1. Fe2Ge4SeTe5 in C2/m: SevenNet-0 (machine-learned potential) (remark: without LO-TO splitting) ω_max(Γ) 198 cm^-1
2. A7 phosphorus, under uniaxial strain of -0.5% in the [1-100] direction: LDA calculated VBM–CBM gap 0.0 eV [experiment: unstrained P (black phosphorus, Cmce): band gap = 0.31 eV (single crystal, direct, bulk)]
3. Pb5SrTe6 in C2/m: PBEsol mean atomic volume 34 Å³/atom
4. Ca3LaSe4 in Cmmm: LDA N(E) within ~0.2 eV of E_F 0.281 states/eV per atom
5. Au3Bi in I4/mmm: PET-MAD-S 1.6 (machine-learned potential) mean atomic volume 20 Å³/atom
6. AlFeGaTa6 in P-6, under uniaxial strain of -0.5% in the [0001] direction: PBEsol+DMFT largest persistent d-electron local moment in the paramagnet 0.143 μ_B, largest instantaneous d-shell magnetic moment 1.724 μ_B, quasiparticle mass renormalisation 1.048
7. PtZn8 in I4/mmm, in the PtPd8 lattice: r2SCAN N(E) within ~0.2 eV of E_F 0.282 states/eV per atom
8. Al2PAs in Pmn21: MACE-MPA-0 (machine-learned potential) E_f -0.6 eV atom⁻¹